First-principles data

Within AM05, v_{P} (q = 0) in orthorhombic aluminum orthophosphate (Cmcm) (48-atom cell, from the pure elements) (remark: doubtful: it includes the strain energy of another functional's geometry) is found to have a formation energy E_f of 15.7 eV.
A neutral H interstitial in KCdSbCl6 (P312) (27-atom cell, from the pure elements) was studied in HSE06, where its formation energy E_f equals 1.4 eV.